First-principles data

With GGA-PBEsol, we obtain for In7P5As2 (space group R3m, rhombohedral) a Hill shear modulus of 30.26 GPa, a VRH-averaged elastic modulus E of 78.26 GPa, a C11 of 110.0 GPa, a C12 of 43.23 GPa, a C13 of 35.95 GPa and a C33 of 117.3 GPa.
Experimentally, SiC (cubic, F-43m) has a smallest direct gap of 6.0 eV (300 K). Calculations on SiC (space group P42/mnm, tetragonal) with HSE yield a calculated minimum direct energy gap of 3.893 eV.
With r²SCAN, we obtain for La2RhGe (space group Amm2, orthorhombic) a formation energy per atom of -0.86 eV/atom.
Calculations on CaCu2Sn2 (space group C2/m) with r2SCAN+D3(BJ) yield a density of states within about 0.2 eV of the Fermi energy of 0.346 states/eV per atom.